DFT results

| formula | space group | system | theory | remark | result |
|---|---|---|---|---|---|
| InSbSe3 (100) surface | Pnma, #62 | film 10.1 angstroms in thickness | GGA-PBEsol | - | electron affinity 4.87 eV |
| Cu4Sb4SeS3Te4 | Pm, #6 | - | rev-vdW-DF2 | - | enthalpy of formation -0.12 eV per atom |
| intermetallic YHfNi2Al4 | Amm2, #38 | - | GGA-PBEsol | without LO-TO splitting | maximum zone-center phonon frequency (no LO-TO splitting) 405 cm-1 |
| ZnS | Cm | Ru substituting for Zn (site 3 of 5), 1 in 15 | DFT-LDA | doubtful: a missing or small moment may come from starting with too little spin, or none | net spin magnetisation per cell 2 μ_B; highest spin magnetic moment among all atomic sites 1.130 μ_B |
| Ti6N | P-31m | - | PBEsol+DMFT | - | calculated E_g 0.00 eV |
| Cd3HgSe3S | Amm2, #38 | - | HSE | - | directionally averaged hole effective mass (harmonic mean) 0.229 m_e; mixing energy relative to Cd3HgS4 and Cd3HgSe4 in the Amm2 structure 9.472 meV per atom |
| Cs2RbAsF6 (110) surface | Fm-3m, #225 | film 10.0 angstroms in thickness | r2SCAN-L | - | electron affinity 1.23 eV |
| B5P2As2Sb | R3m, #160 | neutral hydrogen interstitial defect, 30-site supercell, all Δμ = 0 relative to the elemental phases | HSE | doubtful: it includes the strain energy of another functional's geometry | formation energy 1.79 eV |